DFT results

[ADP (force field)] hcp Zr, (0001) in-plane biaxial strain of -3.6%: strain energy = 39.72 meV per atom, average in-plane stress (σxx + σyy)/2 (tensile > 0) = -7.596 GPa
[SevenNet-0 (machine-learned potential)] ZrCrCN (No. 160), (0001) in-plane biaxial strain of -1% (remark: not the ground state): strain energy = 2.579 meV per atom, average in-plane stress (σxx + σyy)/2 (tensile > 0) = -3.857 GPa
[PET-MAD-S 1.6+D3(BJ) (machine-learned potential)] ZrPtSe4 (P2/c), +1% biaxial strain in the (100) plane: strain energy = 1.236 meV per atom, average in-plane stress (σxx + σyy)/2 (tensile > 0) = 0.807 GPa
[PET-OMAD-S (machine-learned potential)] MoWSi2C4 (No. 156), (0001) in-plane biaxial strain of +1%: strain energy = 2.647 meV per atom, average in-plane stress (σxx + σyy)/2 (tensile > 0) = 3.653 GPa
[PBE+D3(BJ)] Mo3TaS6Se2 (No. 44), under uniaxial strain of -1% in the [100] direction: strain energy = 1.151 meV per atom, σ_uniaxial (tensile > 0) = -2.054 GPa
[MEAM (force field)] AlN (F-43m), -1% biaxial strain in the (111) plane: strain energy = 2.539 meV per atom, average in-plane stress (σxx + σyy)/2 (tensile > 0) = -3.967 GPa
[MACE-MPA-0 (machine-learned potential)] FeNiB (Fmmm), -1.5% biaxial strain in the (100) plane, other dimensions held: strain energy = 7.505 meV per atom, average in-plane stress (σxx + σyy)/2 (tensile > 0) = -9.307 GPa
[CHGNet 0.3.0 (machine-learned potential)] HfTaSi (Amm2), -3% uniaxial strain along [010]: strain energy = 3.359 meV per atom, σ_uniaxial (tensile > 0) = -2.121 GPa
[PET-OMAD-S+D3(BJ) (machine-learned potential)] Sb2Te3 (No. 166), under uniaxial strain of +1.5% in the [11-20] direction: strain energy = 0.630 meV per atom, σ_uniaxial (tensile > 0) = 0.435 GPa
[PBE] Ge3Si (No. 164), +1.6% [0001] uniaxial strain, lateral dimensions fixed: strain energy = 2.749 meV per atom, σ_uniaxial (tensile > 0) = 2.405 GPa
[PBEsol] NiMgH2 (No. 123), (001) biaxial strain, ε∥ = +3%, ε⊥ = 0 (remark: doubtful): strain energy = 13.18 meV per atom, average in-plane stress (σxx + σyy)/2 (tensile > 0) = 8.428 GPa
[MACE-MPA-0 (machine-learned potential)] SnGe (No. 160), (0001) in-plane biaxial strain of +0.8%: strain energy = 0.853 meV per atom, average in-plane stress (σxx + σyy)/2 (tensile > 0) = 0.575 GPa
[PET-MAD-S 1.6 (machine-learned potential)] Ta2O5 (Pmm2), +1.5% uniaxial strain along [010]: strain energy = 1.817 meV per atom, σ_uniaxial (tensile > 0) = 2.971 GPa
[SevenNet-l3i5 (machine-learned potential)] GeSnO4 (No. 65), under uniaxial strain of -3% in the [010] direction: strain energy = 11.94 meV per atom, σ_uniaxial (tensile > 0) = -11.89 GPa
[r2SCAN] Hf2SrBaO6 (No. 123), (001) biaxial strain, ε∥ = +3%, ε⊥ = 0 (remark: doubtful): strain energy = 31.22 meV per atom
[PET-OMat-S (machine-learned potential)] RhRu5 (No. 164), (0001) in-plane biaxial strain of +2.4%: strain energy = 26.20 meV per atom, average in-plane stress (σxx + σyy)/2 (tensile > 0) = 11.75 GPa
[PBE] chalcopyrite InCuSe2, under uniaxial strain of +3% in the [110] direction: strain energy = 3.921 meV per atom, σ_uniaxial (tensile > 0) = 1.730 GPa
[CHGNet 0.3.0 (machine-learned potential)] Ag2Au2PdSb (No. 115), under +1.5% shear between [110] and [001]: strain energy = 0.158 meV per atom, σ_shear = 0.165 GPa
[PET-MAD-S 1.6 (machine-learned potential)] Al2PAs (No. 160), (0001) in-plane biaxial strain of +1%: strain energy = 2.188 meV per atom, average in-plane stress (σxx + σyy)/2 (tensile > 0) = 1.602 GPa
[GFN1-xTB (tight binding)] WSSe (No. 160), (0001) biaxial strain, ε∥ = +1.5%, ε⊥ = 0: strain energy = 5.499 meV per atom, average in-plane stress (σxx + σyy)/2 (tensile > 0) = 3.253 GPa
[GFN1-xTB (tight binding)] AlGa5N6 (No. 8), (001) in-plane biaxial strain of -3%: strain energy = 13.15 meV per atom, average in-plane stress (σxx + σyy)/2 (tensile > 0) = -5.631 GPa
[PET-OMat-S (machine-learned potential)] ZrHfO4 (No. 11), +1% [100] uniaxial strain, lateral dimensions fixed: strain energy = 0.924 meV per atom, σ_uniaxial (tensile > 0) = 2.539 GPa
[PBEsol] Sn2Cs2Br3I3 (No. 65), under uniaxial strain of -0.5% in the [100] direction: strain energy = 0.150 meV per atom, σ_uniaxial (tensile > 0) = -0.229 GPa
[PET-OMat-S (machine-learned potential)] Pd3Au3Sn2 (Pmm2), -1.6% biaxial strain in the (001) plane: strain energy = 2.744 meV per atom, average in-plane stress (σxx + σyy)/2 (tensile > 0) = -1.567 GPa